Computed values

crystal	symmetry	case	method	remark	result
ZrTi2N3	P-3m1	neutral H interstitial, 24-atom cell	PBEsol	-	N(E) within ~0.4 eV of EF 0.373 states/eV per atom
Ti7WC4	R3m	neutral C vacancy (next to 5 Ti and 1 W), 24-atom cell	PBEsol	-	N(E) within ~0.4 eV of EF 0.710 states/eV per atom
rhombohedral SrAg4Sb2	R-3m	Cd on the Ag site (Cd(Ag)) (14-fold site), 25% Cd substitution	r²SCAN+D3(BJ)	-	N(E) within ~0.4 eV of EF 0.219 states/eV per atom
γ-CuTi-type ZrAg	-	In on the Ag site (In(Ag)), site fraction 1/16	PBEsol	-	N(E) within ~0.4 eV of EF 0.546 states/eV per atom
rhombohedral ordered CdS0.5Se0.5	R-3m	Cl on the S site (Cl(S)), 14.3% Cl substitution	PBE	-	N(E) within ~0.4 eV of EF 0.077 states/eV per atom
trigonal Hf2ZrSe4Te2	P3m1	P on the Se site (P(Se)) (site 4 of 4), site fraction 1/16	rev-vdW-DF2	-	N(E) within ~0.4 eV of EF 0.237 states/eV per atom
trigonal AuSb2GaTe5	P3m1	-	PBE	-	N(E) within ~0.4 eV of EF 0.407 states/eV per atom
tetragonal ordered Sn0.875Si0.125	I-42m	-	LDA	-	N(E) within ~0.4 eV of EF 0.421 states/eV per atom
PdCoO2 delafossite	-	-	r2SCAN	-	N(E) within ~0.4 eV of EF 0.182 states/eV per atom
monoclinic Mn2CoNiP2	P2_1/m	-	PBEsol	-	N(E) within ~0.4 eV of EF 0.584 states/eV per atom; spin polarisation of the electronic states near the Fermi level -40.96 %; largest single-site spin moment (m_max) 2.365 Bohr magnetons
NbVN2	P-6	-	vdW-DF	-	N(E) within ~0.4 eV of EF 0.171 states/eV per atom
Y2Al3SnSi	Cm	-	PBE	-	N(E) within ~0.4 eV of EF 0.293 states/eV per atom
orthorhombic YCo2Ni2B	C222	-	PBEsol	doubtful	N(E) within ~0.4 eV of EF 1.000 states/eV per atom; spin polarisation of the electronic states near the Fermi level -17.34 %; largest single-site spin moment (m_max) 0.259 Bohr magnetons
monoclinic Hf6CN5	C2/m	-	SCAN	-	N(E) within ~0.4 eV of EF 0.255 states/eV per atom
hexagonal ordered Ta0.5Nb0.5N	P-6	O on the N site (O(N)), site fraction 1/18	r2SCAN	-	N(E) within ~0.4 eV of EF 0.145 states/eV per atom
simple cubic Ge	Pm-3m	neutral Ge interstitial, 32-atom cell	GFN1-xTB (tight binding)	-	N(E) within ~0.4 eV of EF 0.432 states/eV per atom